PBEsol ΔSCF on r2SCAN+rVV10 geometries gives a C atom (bonded to H and 2 C, and to 2 W of the surface) of intact adsorbed ZrCp(NMe2)3 on adsorbate-free W(110) (coverage 0.88 × 10¹⁴ cm⁻²) (remark: its lab check passed, but had no case like this; partly dissociated, with a bond stretched by over 18%) a BE(C 1s) relative to the Fermi edge with single-line experimental calibration of 284.77 eV.

r2SCAN ΔSCF on r2SCAN+rVV10 geometries gives a C atom (bonded to 3 H and N; one of 4 alike) of intact adsorbed SiH2(NMe2)2 on a-HfO2 with OH coverage of 6.7 nm⁻² (coverage 0.84 × 10¹⁴ cm⁻²) (remark: its lab check passed, but had no case like this; one small patch, and a learned potential made the glass) an EB(C 1s) (adsorbate-free surface E_vac = 0, calibrated to one experimental line) of 290.14 eV.

r2SCAN ΔSCF on r2SCAN+rVV10 geometries gives a C atom (in C8H24N4Ta; bonded to 3 H and N; one of 8 alike) of the adsorbed product of the step O-H* + Ta(NMe2)5 → O-Ta(NMe2)4* + HNMe2 on (001)-oriented monoclinic ZrO2 after surface hydroxylation (7.5 × 10¹⁴ OH/cm² in bridging sites) (coverage 0.93 × 10¹⁴ cm⁻²) (remark: its lab check passed, but had no case like this; the product may have lower forms) an EB(C 1s) (adsorbate-free surface E_vac = 0, calibrated to one experimental line) of 290.30 eV.

PBEsol ΔSCF on r2SCAN+rVV10 geometries predicts that a C atom (in C8H17Cu2N2; bonded to 2 N and C) of the adsorbed product of the step O-H* + [Cu(iPr-amd)]2 → O-Cu2(iPr-amd)* + HiPr-amd (iPr-amd = N,N'-diisopropylacetamidinato) on hydroxyl-covered (0001) face of alpha-Al2O3 bearing 15.3 bridged OH groups per square nanometre (coverage 0.73 × 10¹⁴ cm⁻²) (remark: its lab check passed, but had no case like this; the product may have lower forms; less sure, as electrons probably drifted into a level that the hole pulls down) has an EB(C 1s) (adsorbate-free surface E_vac = 0, calibrated to one experimental line) of 290.62 eV.

PBEsol ΔSCF on r2SCAN+rVV10 geometries predicts that a C atom (in a molecule with no bond to the surface; bonded to 3 H and Si) of intact adsorbed SiMe(OMe)3 on silanol-terminated SiO2 (α-cristobalite, (101) face) with 4.9 single ≡Si–OH sites per nm² (coverage 0.61 × 10¹⁴ cm⁻²) (remark: its lab check passed, but had no case like this) has an EB(C 1s) (adsorbate-free surface E_vac = 0, calibrated to one experimental line) of 290.90 eV.

r2SCAN ΔSCF on r2SCAN+rVV10 geometries gives a C atom (in C5H2F6O2; bonded to 2 C and O) of reacted hexafluoroacetylacetone (enol) (turned into C5H3F6O3 (with OH from the slab, on Ge)) on (2×1)-reconstructed Ge(100) surface with one Ge–OH and one Ge–H per dimer, all Ge–OH on the same side of the row (coverage 0.78 × 10¹⁴ cm⁻²) (remark: its lab check passed, but had no case like this; other products may be lower; less sure, as electrons probably drifted into a level that the hole pulls down) an EB(C 1s) (adsorbate-free surface E_vac = 0, calibrated to one experimental line) of 291.76 eV.

PBEsol ΔSCF on r2SCAN+rVV10 geometries gives a C atom (bonded to 3 H and C; one of 4 alike) of intact adsorbed SiH2(NEt2)2 on bare Ru(0001) (coverage 0.63 per nm²) (remark: its lab check passed, but had no case like this; at best metastable, as a reacted form is lower) a BE(C 1s) relative to the Fermi edge with single-line experimental calibration of 284.08 eV.

RPBE ΔSCF on r2SCAN+rVV10 geometries predicts that a C atom (bonded to 3 H and N; one of 4 alike) of intact adsorbed Zr(NEtMe)4 on bare Ir(111) (coverage 0.63 per nm²) (remark: its lab check passed, but had no case like this) has a BE(C 1s) relative to the Fermi edge with single-line experimental calibration of 284.56 eV.

PBEsol ΔSCF on r2SCAN+rVV10 geometries predicts that a C atom (in C10H29N5Ta; bonded to 2 H and N, and to Si of the surface) of reacted Ta(NMe2)5 (split into C8H23N4Ta (on N and Si), H (on N) and C2H6N (on Si)) on pristine β-Si3N4(0001) (coverage 0.67 × 10¹⁴ cm⁻²) (remark: its lab check passed, but had no case like this; the surface is metastable, as it has a lower form; other products may be lower) has an EB(C 1s) (adsorbate-free surface E_vac = 0, calibrated to one experimental line) of 290.34 eV.

PBEsol ΔSCF on r2SCAN+rVV10 geometries predicts that a C atom (in C5HF6O2; bonded to H and 2 C) of reacted hexafluoroacetylacetone (enol) (split into C5HF6O2 (on Ti) and H (on O)) on bare rutile TiO2(110) (coverage 0.87 per nm²) (remark: its lab check passed, but had no case like this; other products may be lower) has an EB(C 1s) (adsorbate-free surface E_vac = 0, calibrated to one experimental line) of 290.44 eV.

r2SCAN ΔSCF on r2SCAN+rVV10 geometries predicts that a C atom (in C6H18N3Sn; bonded to 3 H and N; one of 6 alike) of the adsorbed product of the step O-H* + Sn(NMe2)4 → O-Sn(NMe2)3* + HNMe2 on ZnO(10-10) (wurtzite), hydroxylated, with 3.0 terminal OH/nm², 3.0 bridging OH/nm² and 3.0 H2O/nm² (coverage 0.75 × 10¹⁴ cm⁻²) (remark: its lab check passed, but had no case like this; the product may have lower forms) has an EB(C 1s) (adsorbate-free surface E_vac = 0, calibrated to one experimental line) of 290.22 eV.

r2SCAN ΔSCF on r2SCAN+rVV10 geometries predicts that a C atom (in CO; bonded to O, and to 3 Pt of the surface) of the adsorbed product of the step CCTBA → CO* + C11H10Co2O5* (CCTBA dissociates at its Co-C bond) on bare Pt(111) (coverage 0.94 per nm²) (remark: its lab check passed, but had no case like this; the program warned about the relaxation's electronic state; the product may have lower forms) has a BE(C 1s) relative to the Fermi edge with single-line experimental calibration of 285.74 eV.

RPBE ΔSCF on r2SCAN+rVV10 geometries predicts that a C atom (bonded to H and 2 C, and to Mo of the surface; C-C 1.48 to 1.50 Å, C-surface Mo 2.15 Å) of intact adsorbed Mo(C6H6)2 on bare Mo(110) (coverage 0.89 per nm²) (remark: its lab check passed, but had no case like this; partly dissociated, with a bond stretched by over 18%) has a BE(C 1s) relative to the Fermi edge with single-line experimental calibration of 283.59 eV.